Computed values

Within PBEsol at r2SCAN's lattice, a pair made of a substitutional germanium dopant and a nitrogen interstitial defect in diamond cubic Si (No. 227) (charge 0, Cs symmetry, local vibrational mode: the highest of 3 found about its light atoms) (remark: further local modes may be missing) is found to have a harmonic vibrational frequency (64-site supercell, single k-point) of 884 1/cm.
The band of the C-C stretch of CH2 bonded to C and Si (mixed with the rock of CH3 bonded to C; C-C stretch of CH3 bonded to C; the lower in wavenumber of 2 such; one mode per cell) at the reacting site after the step O-H* + Si(nPr)(OMe)3 → O-Si(nPr)(OMe)2* + MeOH on low-cristobalite SiO<sub>2</sub>(101) (single-silanol coverage: 4.9 nm⁻²) (computational cell 1.6 nm² in area) was studied in r2SCAN+rVV10 (remark: such values missed their lab check in r2SCAN+rVV10; the product may have lower forms), where its harmonic vibrational frequency equals 891 1/cm.
Within r2SCAN+rVV10, the band of the bend of OH bonded to two Hf (the 3rd highest in wavenumber of 5 such; one mode per cell) at the reacting site after the step (O)2HfCl2* + H2O → (O)2HfCl(OH)* + HCl (earlier: HfCl4 binds at O-H and loses Cl as HCl, then the grafted group loses Cl as HCl to another O-H) on (-111) facet of monoclinic HfO<sub>2</sub> hydroxylated to 2.3 terminal and 2.3 bridging OH sites per nm² (computational cell 1.3 nm² in area) (remark: such values missed their lab check in r2SCAN+rVV10; the product may have lower forms) is found to have a harmonic vibrational frequency of 787 1/cm and a harmonic freq. (deuterated, H → D) of 561 1/cm.